DFT results

Pd2TeSe [P-6m2]
functional: PBEsol
density of states within about 0.4 eV of the Fermi energy: 0.755 states/eV per atom

CuZn2O3 [R3], at 5 GPa
functional: LAK
remark: doubtful
density of states within about 0.4 eV of the Fermi energy: 0.255 states/eV per atom
spin polarization P close to the Fermi level: -90.82 %

Sn3Ge3As8 [R-3m]
functional: PBE
density of states within about 0.4 eV of the Fermi energy: 0.586 states/eV per atom

Sn3As4 [P6_3/m]
functional: PBE
density of states within about 0.4 eV of the Fermi energy: 0.308 states/eV per atom

ZrTiSe2S2 [P3m1], (0001)-plane biaxial strain: -0.5%
functional: PBE+D3(BJ)
density of states within about 0.4 eV of the Fermi energy: 0.238 states/eV per atom
strain energy: 0.507 meV per atom
average in-plane normal stress (+ tensile, − compressive): -0.717 GPa

Ti3VO8 [C2/m]
functional: WC
remark: doubtful
density of states within about 0.4 eV of the Fermi energy: 0.277 states/eV per atom
spin polarization P close to the Fermi level: 89.06 %

TaNb3O8 [Cmmm]
functional: r²SCAN
density of states within about 0.4 eV of the Fermi energy: 0.343 states/eV per atom

HfSi3C2Ge2 [P3m1]
functional: PBE
density of states within about 0.4 eV of the Fermi energy: 0.261 states/eV per atom